m-HfO$_{2}$, In$_{Hf}$-Vac$_{O}$ complex
functional: r2SCAN
lowest energy found relative to the nearest pair (charge +1, 4.87 Å apart): 0.70 eV
lowest energy found relative to the nearest pair (charge +1, 4.98 Å apart): 0.70 eV

GaN, Sn$_{Ga}$-Vac$_{Ga}$ complex
functional: r2SCAN
lowest energy found relative to the nearest pair (charge -2, 4.5 Å apart): 0.43 eV

monoclinic ZrO2 [P21/c], Hf on Zr's site next to a vacancy of O
functional: r2SCAN
lowest energy found relative to the nearest pair (charge +2, 4.91 Å apart): 0.01 eV
lowest energy found relative to the nearest pair (charge +2, 5.02 Å apart): 0.03 eV

Si, Bi$_{Si}$-In$_{Si}$ complex
functional: r2SCAN
lowest energy found relative to the nearest pair (charge 0, 3.85 Å apart): 0.34 eV
lowest energy found relative to the nearest pair (charge 0, 4.52 Å apart): 0.30 eV
lowest energy found relative to the nearest pair (charge 0, 5.45 Å apart): 0.38 eV

4H-SiC [P6$_{3}$mc], P$_{C}$-Sc$_{Si}$ complex
functional: r2SCAN
lowest energy found relative to the nearest pair (charge 0, 3.15 Å apart): -0.27 eV
lowest energy found relative to the nearest pair (charge 0, 3.61 Å apart): 0.13 eV
lowest energy found relative to the nearest pair (charge 0, 4.4 Å apart): 0.31 eV